First-principles data

formula	space group	functional	remark	energy of formation [eV/atom]
CoCuAl₆	No. 187	DFT-r2SCAN	-	-0.14
TiPd₄Ge₃	No. 139	BEEF-vdW	-	-0.36
Ag₅Sn₂	No. 2	PET-MAD-S 1.6 (machine-learned potential)	-	0.06
Ru₂CuNiAl₄	No. 99	TM	-	-0.56
Ni₇Si	No. 225	DFT (LDA)	doubtful: it includes the strain energy of another functional's geometry	-0.25
In₃AuAl₃Ge₂	No. 189	DFT (LDA)	doubtful: it includes the strain energy of another functional's geometry	-0.05
CaMg2Hf9O3	P-3m1	DFT-PBEsol	-	-0.91
CaPb₂Br₆	No. 166	r²SCAN+rVV10	-	-1.65
Ru₃Ir₂Si₅	No. 12	DFT-r2SCAN	-	-0.52
FeN₃O₃Br	No. 186	rVV10	-	-0.38
Hf2ZrSe3Te3	P3m1	vdW-DF3-opt1	-	-1.10
CsNa₂P	No. 160	DFT-PBEsol	-	-0.26
Rh₃Ni₂	No. 166	SevenNet-l3i5 (machine-learned potential)	-	0.04
RbReF6	R-3m	DFT-r2SCAN	-	-2.57
Hf2TaGe2	P4/mbm	TPSS	-	-0.71
Pb₃Zn₂Se₂Te₃	No. 160	PET-OMat-S (machine-learned potential)	-	-0.37
DyCu₂Pb	No. 225	DFT-r2SCAN	-	-0.12
Mn2Fe3Co5	P4/mmm	DFT-PBEsol	-	0.03
Ta₂MnRu	No. 123	PET-OMat-S (machine-learned potential)	-	-0.31
InSbSSe₂	No. 156	r²SCAN+rVV10	-	-0.51
ScGa₃Al₃N₇	No. 8	DFT-r2SCAN	-	-1.23
In₂Hf₃N₄	No. 164	DFT-r2SCAN	doubtful	-0.69
C3H9Br2IS	C2/c	DFT-HSE06	-	-0.27
ordered In₀.₅Ga₀.₅P₀.₂₅Sb₀.₇₅	No. 99	DFT-HSE06	doubtful: it includes the strain energy of another functional's geometry	0.11